Computed values

When MoCl5 adsorbed on bare Mo(110) (1.12 nm² cell) is calculated with r2SCAN+rVV10 (remark: a lower, reacted state exists), the adsorption energy for molecular (undissociated) adsorption, negative if favorable is -6.78 eV.